Simulation summary

Compound, Case, Functional, Remark, Result
decomposition of adsorbed Ta(NH)I3 to adsorbed TaNI3 and adsorbed H on the nitrogen-terminated (10-11) face of ε-TaN, -, harmonic transition-state theory on RPBE//rev-vdW-DF2, a reactant or product has no intact minimum; further bonds break past the saddle, "log10 of the backward rate constant in s⁻¹ (300 °C, per site at unit coverages) -8.7"
reaction of adsorbed Zn(C2H5)2 with adsorbed MoF6 to form adsorbed Zn(C2H5)2F and MoF5 on Mo(110), -, harmonic transition-state theory on rev-vdW-DF2, "this method missed its lab check on barriers; a bond is so stretched that an adsorbate may be little more than its pieces; the path may rise further; only an estimate, as no saddle converged; further bonds break past the saddle", "log10 of the backward rate constant in s⁻¹ (300 °C, per site at unit coverages) -3.0"
dissociation of adsorbed AlHCl2 into adsorbed AlCl2 and H on Cu(111), -, harmonic transition-state theory on optB88-vdW//rev-vdW-DF2, the same calculation in rev-vdW-DF2 missed its lab check on barriers, "log10 of the backward rate constant in s⁻¹ (300 °C, per site at unit coverages) 11.7; log10 of the reaction probability per collision from the gas (300 °C) 0.0"
dissociation of Al(Me-amd)I* into Al(Me-amd)* and I* on Al/Rh-terminated RhAl(110), "Me-amd: N,N'-dimethylacetamidinate", harmonic transition-state theory on rev-vdW-DF2, this method missed its lab check on barriers, "log10 of the backward rate constant in s⁻¹ (300 °C, per site at unit coverages) 8.9"
SiBrI3* → SiBrI2* + I* on the Si-terminated tetragonal WSi2(112) surface, -, harmonic transition-state theory on optB88-vdW//rev-vdW-DF2, the same calculation in rev-vdW-DF2 missed its lab check on barriers, "log10 of the backward rate constant in s⁻¹ (300 °C, per site at unit coverages) 9.6; log10 of the reaction probability per collision from the gas (300 °C) 0.0"
the reaction SiH3N(CH3)2* → N(CH3)2* + SiH3* on Si-terminated IrSi(011) (axes b < a < c), -, harmonic transition-state theory on RPBE//rev-vdW-DF2, "it probably has a faster way to split; only an estimate, as no saddle converged", "log10 of the backward rate constant in s⁻¹ (300 °C, per site at unit coverages) 1.7; log10 of the reaction probability per collision from the gas (300 °C) -4.0"
reaction W((CH3)3CN)2* + O* → W(CH3C(CH2)(CH3)N)((CH3)3CN)* + OH* on W(110), -, harmonic transition-state theory on rev-vdW-DF2, this method missed its lab check on barriers; a ligand is bound by another atom than usual, "log10 of the backward rate constant in s⁻¹ (300 °C, per site at unit coverages) 5.3"
the reaction Ti(N(CH3)2)2(Cp)* → Ti(N(CH3)2)2* + (Cp)* on Si-terminated C54-TiSi2(111), -, harmonic transition-state theory on optB88-vdW//rev-vdW-DF2, "the same calculation in rev-vdW-DF2 missed its lab check on barriers; the surface itself rearranges; the barrier may be too low, as DFT didn't follow the whole path; DFT didn't follow the whole path", "log10 of the backward rate constant in s⁻¹ (300 °C, per site at unit coverages) 4.9"
surface reaction Al(CH3)3Cl_ads → Al(CH3)3_ads + Cl_ads on single-crystal Rh(211), -, harmonic transition-state theory on rev-vdW-DF2, this method missed its lab check on barriers; the saddle is mainly another motion than the bond's breaking; further bonds break past the saddle, "log10 of the backward rate constant in s⁻¹ (300 °C, per site at unit coverages) 0.9"
reaction Cu(iPr-amd)* → Cu* + iPr-amd* on Al-terminated θ-CuAl2(001), "iPr-amd: N,N'-diisopropylacetamidinate", harmonic transition-state theory on rev-vdW-DF2, this method missed its lab check on barriers; the surface itself rearranges; the saddle has no imaginary mode on a rigid slab, "log10 of the backward rate constant in s⁻¹ (300 °C, per site at unit coverages) 6.5"
Si2H6* → SiH3SiH2* + H* on Ru(0001) precovered with 5.9 O/nm², surface cell area 1.02 nm², harmonic transition-state theory on optB88-vdW//rev-vdW-DF2, the same calculation in rev-vdW-DF2 missed its lab check on clean surfaces' barriers; an adsorbate has partly split, "log10 of the backward rate constant in s⁻¹ (300 °C, per site at unit coverages) 12.9"
Ni(111): SiH3OC(CH3)(CHC(CH3)(O))* -> SiH2OC(CH3)(CHC(CH3)(O))* + H*, -, harmonic transition-state theory on rev-vdW-DF2, this method missed its lab check on barriers; it probably has a faster way to split; no saddle was found on the path; further bonds break past the saddle, "log10 of the backward rate constant in s⁻¹ (300 °C, per site at unit coverages) -6.1; log10 of the reaction probability per collision from the gas (300 °C) 0.0"
the reaction MoH2Cp2* + H* → MoHCp2* + H2* on Si-terminated hexagonal MoSi2(10-11), -, harmonic transition-state theory on rev-vdW-DF2, this method missed its lab check on barriers; the surface itself rearranges, "log10 of the backward rate constant in s⁻¹ (300 °C, per site at unit coverages) 0.8"
surface reaction BHF2_ads → BF2_ads + H_ads on single-crystal Ir(111), -, harmonic transition-state theory on optB88-vdW//rev-vdW-DF2, the same calculation in rev-vdW-DF2 missed its lab check on barriers; no saddle was found on the path; a reactant or product has no intact minimum, "log10 of the backward rate constant in s⁻¹ (300 °C, per site at unit coverages) 4.5"
CH3O_ads → CH3_ads + O_ads on silicon-terminated NbSi2(10-12), -, harmonic transition-state theory on optB88-vdW//rev-vdW-DF2, the same calculation in rev-vdW-DF2 missed its lab check on barriers; the surface itself rearranges; a structure isn't fully relaxed, "log10 of the backward rate constant in s⁻¹ (300 °C, per site at unit coverages) -8.4"
SiI3OC(CH3)(CHC(CH3)(O))* → SiI2OC(CH3)(CHC(CH3)(O))* + I* on Si-terminated NiSi2(111), -, harmonic transition-state theory on rev-vdW-DF2, this method missed its lab check on barriers, "log10 of the backward rate constant in s⁻¹ (300 °C, per site at unit coverages) -1.0; log10 of the reaction probability per collision from the gas (300 °C) 0.0"
NH3* + F* → NH2* + HF* on Al-terminated Al3Ta(110), -, harmonic transition-state theory on r²SCAN+rVV10//rev-vdW-DF2, the same calculation in rev-vdW-DF2 missed its lab check on barriers, "log10 of the backward rate constant in s⁻¹ (300 °C, per site at unit coverages) 8.6"
the reaction SiI3N(C(CH3)(NCH3))(CH3)* → Me-amd* + SiI3* on Si-terminated CoSi2(111), "Me-amd: N,N'-dimethylacetamidinate", harmonic transition-state theory on r²SCAN+rVV10//rev-vdW-DF2, "the same calculation in rev-vdW-DF2 missed its lab check on barriers; only an estimate, as no saddle converged", "log10 of the backward rate constant in s⁻¹ (300 °C, per site at unit coverages) -9.2; log10 of the reaction probability per collision from the gas (300 °C) -5.8"
chlorine-transfer step Cp2ScCl* + Al(CH3)3* → Cp2Sc* + Al(CH3)3Cl* on Al3Sc(111) with Al/Sc termination, -, harmonic transition-state theory on r²SCAN+rVV10//rev-vdW-DF2, "the same calculation in rev-vdW-DF2 missed its lab check on barriers; an adsorbate has partly split; a lower path, on which other bonds change too, may exist; only an estimate, as no saddle converged", "log10 of the backward rate constant in s⁻¹ (300 °C, per site at unit coverages) 10.0"
the reaction SiBrI3* → SiBrI2* + I* on Si-terminated TaSi2(10-12), -, harmonic transition-state theory on rev-vdW-DF2, this method missed its lab check on barriers; the surface itself rearranges, "log10 of the backward rate constant in s⁻¹ (300 °C, per site at unit coverages) -3.5"
MoO(NH)* decomposition to Mo(NH)* + O* over Mo/N-terminated β-Mo2N(001), -, harmonic transition-state theory on optB88-vdW//rev-vdW-DF2, the same calculation in rev-vdW-DF2 missed its lab check on barriers; the program warned about an electronic state; the saddle has no imaginary mode on a rigid slab, "log10 of the backward rate constant in s⁻¹ (300 °C, per site at unit coverages) 8.2"
CO* dissociation to C* and O* on the Ni/Si termination of NiSi(111), -, harmonic transition-state theory on optB88-vdW//rev-vdW-DF2, the same calculation in rev-vdW-DF2 missed its lab check on barriers; the surface itself rearranges, "log10 of the backward rate constant in s⁻¹ (300 °C, per site at unit coverages) -4.5"
reaction Si2H6* → SiH3SiH2* + H* on Si-terminated ZrSi2(021) (axes c < a < b), -, harmonic transition-state theory on r²SCAN+rVV10//rev-vdW-DF2, the same calculation in rev-vdW-DF2 missed its lab check on barriers, "log10 of the backward rate constant in s⁻¹ (300 °C, per site at unit coverages) -0.7; log10 of the reaction probability per collision from the gas (300 °C) -0.2"
reaction TiCpCl3* + H* → TiCl3* + CpH* on N/Ti-terminated TiN(100), -, harmonic transition-state theory on RPBE//rev-vdW-DF2, "the saddle is only one stage's, and another may be higher; DFT didn't follow the whole path", "log10 of the backward rate constant in s⁻¹ (300 °C, per site at unit coverages) 11.6"